{"formula": "amorphous gallium zinc oxide with an atomic Ga:Zn ratio of 1:2", "case": "Ga atom (bonded to 5 O; to 4 O without the defect; 3.66 Å from the defect) at an O vacancy (charge 0; the missing O was bonded to 1 Ga and 2 Zn; nearest metals Zn at 1.3 Å, Ga at 1.6 Å, Zn at 1.7 Å, Zn at 3.4 Å and Ga at 3.5 Å)", "xc": "r2SCAN", "remark": "not checked against measurements; a learned potential made the glass; with the core hole its sign may differ", "initial-state Ga 1s binding-energy shift (relative to its element's mean in the defect-free film) [eV]": 0.13, "initial-state Ga 1s binding-energy shift (relative to the same atom without the defect) [eV]": -0.05}
{"formula": "amorphous gallium zinc oxide with an atomic Ga:Zn ratio of 2:1", "case": "Ga atom (bonded to 4 O; 3.95 Å from the defect) at interstitial H (charge -1; as a hydroxyl; nearest metals Ga at 2.5 Å, Zn at 2.5 Å, Ga at 2.5 Å, Ga at 2.7 Å and Ga at 2.8 Å)", "xc": "r2SCAN", "remark": "not checked against measurements; a learned potential made the glass; metals trap two of the electrons; without the cell's charged background, about 0.2 eV higher per unit of positive charge; with the core hole its sign may differ", "initial-state Ga 1s binding-energy shift (relative to its element's mean in the defect-free film) [eV]": 0.18, "initial-state Ga 1s binding-energy shift (relative to the same atom without the defect) [eV]": -0.07}
{"formula": "amorphous In-Ga-Zn oxide (In:Ga:Zn = 1:2:1)", "case": "Ga atom (bonded to 4 O; 2.87 Å from the defect) at an O vacancy (charge +2; the missing O was bonded to 2 Ga and 1 Zn; nearest metals Zn at 2.1 Å, Ga at 2.3 Å, Ga at 2.9 Å, Ga at 3.0 Å and Zn at 3.7 Å)", "xc": "r2SCAN", "remark": "not checked against measurements; a learned potential made the glass; without the cell's charged background, about 0.2 eV higher per unit of positive charge; with the core hole its sign may differ", "initial-state Ga 1s binding-energy shift (relative to its element's mean in the defect-free film) [eV]": -0.24, "initial-state Ga 1s binding-energy shift (relative to the same atom without the defect) [eV]": -0.19}
{"formula": "InGaZnO4 (amorphous, low density, 4.75 g/cm³)", "case": "Ga atom (bonded to 4 O; 3.22 Å from the defect) at an O vacancy holding two H (charge 0; as two H on metals; the missing O was bonded to 2 In, 1 Ga and 1 Zn; nearest metals In at 2.0 Å, Ga at 2.3 Å, Zn at 2.6 Å, In at 2.6 Å and Zn at 3.5 Å)", "xc": "r2SCAN", "remark": "not checked against measurements; a learned potential made the glass; includes a lasting rearrangement of the glass; with the core hole its sign may differ", "initial-state Ga 1s binding-energy shift (relative to its element's mean in the defect-free film) [eV]": -0.18, "initial-state Ga 1s binding-energy shift (relative to the same atom without the defect) [eV]": 0.26}